PBEsol+DMFT run on RuVMo₂N₂ (Amm2) finished: maximum long-time d-shell magnetic moment in the paramagnetic phase = 0.294 Bohr magnetons, largest instantaneous d-shell magnetic moment = 1.778 Bohr magnetons, ratio of the quasiparticle effective mass to the band mass = 1.246
r2SCAN+D3(BJ) run on Al₅As₄Bi (I4̄) finished: formation energy from the elements = -0.5 eV per atom
PBEsol run on Co₂Ag₃Al₃ (P4/mmm), P = 2.5 GPa finished: volumetric strain = -1.760 %
OFR2 run on Cs2ZnCl3F2 (Amm2), -0.5% uniaxial strain along [010] finished: DOS near EF (about ±0.2 eV) = 1.048 states/eV per atom
PET-OMat-S (machine-learned potential) run on SrMg2Hg2 (I4/mmm) finished: elastic tensor component C11 = 36.90 GPa, elastic tensor component C12 = 38.96 GPa, elastic tensor component C13 = 27.02 GPa, elastic tensor component C33 = 67.03 GPa, elastic tensor component C44 = 18.89 GPa
r²SCAN run on tetragonal cesium tin bromide, ε_biax = +3% in the (001) plane finished: mean atomic volume = 41 Å^3/atom
HISS run on Ti₄CdAg (Pmmn) finished: calculated bandgap energy = 0.0 eV
PET-OMAD-S (machine-learned potential) run on LaYSbBi (R3m) finished: formation energy from the elements = -1.0 eV per atom
HSE06 run on La6LuSe8 (Fm-3m) (remark: without LO-TO splitting) finished: highest-frequency Γ mode without LO–TO splitting = 187 cm-1
PBEsol run on Hf3Si2N (P-3m1) finished: formation energy from the elements = -0.9 eV per atom
HSE06 run on PbMoF₆ (P312), +1.5% strain applied along the [0001] axis finished: mean atomic volume = 18 Å^3/atom
HSE06 run on Pb3HfTi2O9 (P4/mmm), at 1.5 GPa finished: calculated bandgap energy = 2.7 eV
MACE-MPA-0 (machine-learned potential) run on Pd₂AuNiSn₄ (P3̄m1) (remark: without LO-TO splitting) finished: highest-frequency Γ mode without LO–TO splitting = 203 cm-1
PET-MAD-S 1.6 (machine-learned potential) run on BePb₃S₃Se (Pmmm) (remark: without LO-TO splitting) finished: highest-frequency Γ mode without LO–TO splitting = 293 cm-1
r²SCAN run on Co₂Pd₃Fe (Pmm2), -0.5% strain applied along the [001] axis finished: net spin moment = 1.3 μB per atom
r²SCAN run on Zn₂Cd₂S₂SeTe (Aem2) finished: 50th-percentile optical transition energy = 5.582 eV, relative energy E_rel (reference: C2 ordering) = 7.957 meV per atom
rSCAN run on AgCoRhF₆ (P312) finished: largest on-site spin moment = 2.679 Bohr magnetons
PBEsol run on rhombohedral Cr2Se3 (R-3), -1% biaxial strain in the (0001) plane finished: lattice strain Δd/d0 of the (0001) planes = 0.878 %
SOGGA run on Pb2GeTe3 (Immm) (remark: doubtful: the gap is so narrow that the bands may be inverted) finished: hole effective mass mh* harmonically averaged over directions = 0.294 mₑ
MS-B86bl run on Zn₂CdSe₃ (Cmc2₁) finished: calculated bandgap energy = 1.3 eV
HSE06 run on Ta₆MoW₄Ru (Imm2) finished: DOS near EF (about ±0.4 eV) = 0.473 states/eV per atom
r²SCAN run on YNi5Al2 (I4/mmm) finished: DOS near EF (about ±0.2 eV) = 0.362 states/eV per atom
MACE-MPA-0 (machine-learned potential) run on Ba₈LaYO₁₀ (P4) finished: mean atomic volume = 22 Å^3/atom
r²SCAN run on B₇N₃P₃As (Imm2) finished: calculated bandgap energy = 0.6 eV
rVV10 run on neon (Ne) (Fm3̄m) finished: conduction-band effective mass = 0.77 mₑ; vs measured: Ne (solid, Fm-3m): electron mass 0.5 m_e (from Wannier series of methyl iodide impurity, impurity absorption spectra)
PBEsol run on Mg₄Pd₃In (P4/mmm), -1.2% strain applied along the [001] axis finished: DOS near EF (about ±0.2 eV) = 0.336 states/eV per atom, strain energy = 0.020 meV per atom, uniaxial normal stress (compression negative) = -0.350 GPa
HSE06 run on ScAl₂Ga₂N₅ (I4̄m2), Imm2 ordered phase, 0% dissimilar pairs finished: relative energy taking the Imm2 atomic ordering with 40% unlike-species pairs as zero = 0.652 meV per atom
SevenNet-0 (machine-learned potential) run on Zn₆Te₅Se (C2/m) (remark: without LO-TO splitting) finished: highest-frequency Γ mode without LO–TO splitting = 134 cm-1
SevenNet-0 (machine-learned potential) run on AgScSe₂ (P4₂/m) finished: formation energy from the elements = -1.0 eV per atom
LDA run on MnSbS₂Br (C2/m), ε_biax = -3% in the (001) plane finished: net spin moment = 1.0 μB per atom
OFR2 run on nickel diselenide (NiSe₂) (Pbca) (remark: doubtful: it includes the strain energy of another functional's geometry) finished: total energy with respect to the pyrite-type structure = 1.42 meV per atom
HSEsol run on MnCo₂Pd (P3m1) finished: net spin moment = 2.1 μB per atom